DFT-HSE06 gives Ag6Ge2O7 in P21, #4 (-1% [001] uniaxial strain) a longest Ge–X distance (X = first-shell neighbor) of 1.795 Å and a mean transverse normal strain of 0.384 %. DFT-r2SCAN gives ordered BaSi0.25Ge0.75 in Cm, #8 (-1.6% [010] uniaxial strain) a longest Ge–X distance (X = first-shell neighbor) of 2.633 Å and a mean transverse normal strain of 0.282 %.